[r²SCAN] Ta₂Zr₃Hf₂HgO₁₆ (space group #1), (2-11) facet: surface energy σ = 1.19 J m-2
[r²SCAN] HgSrB₂O₅ (space group #2): theoretical density = 5.26 g/cm³, formation energy ΔE_cp relative to the most competing phases = 56 meV atom⁻¹, E_coh = 5.51 eV atom⁻¹
[r²SCAN] HfSc₄N₅ (space group #71), (010) facet: surface energy σ = 1.46 J m-2
[AMSET without the carriers' screening of phonons (r2SCAN's bands fitted to HSE06's, with spin-orbit coupling)] sulvanite NbCu₃Te₄, temperature: 900, bands: hse06, carriers: electrons, doping: 19: μ_e (AMSET, 900 K) = 26 cm2/V·s, AMSET-calculated n-type mobility at 900 K along the axis with the second-highest mobility = 26 cm2/V·s, relative contribution of polar optical phonons to electron scattering in the pure crystal at 900 K = 77 %, polar optical phonon scattering rate of electrons in the pure crystal at 900 K = 35.6 per ps, AMSET-calculated mobility at 900 K for an electron concentration of 10¹⁹ cm⁻³ = 18 cm2/V·s, n-type electrical conductivity from AMSET at a carrier density of 10¹⁹ cm⁻³ and T = 900 K = 28 S/cm
[r2SCAN+rVV10] Pd₅Mg₃Li₁₃Ge₅Te₃ (space group #160): plasma energy (minimum over polarisation directions) = 0.10 eV, ω_p,mid/ω_p,max (principal values) = 1, solar-weighted absorptance of a planar surface = 45 %, light transmittance τ_v of a layer of thickness 10 nm under daylight illumination = 84 %, Q_LSP (−ε′/ε″) at 633 nm = 0.80, reflectance at 633 nm = 43 %
[r²SCAN] RuPaGe (space group #11): E_form = -0.69 eV atom⁻¹
[r²SCAN] Sn₄Ba (space group #63), (010) facet: WF = 4.05 eV
[Boltzmann equation in PET-MAD, on a structure that the potential relaxed and DFT didn't] Cd₅Cu₂Cs₄Se₈ (space group #5), temperature: 300: mean relative phonon linewidth at 300 K (BTE, machine-learning potential) = 13.46 %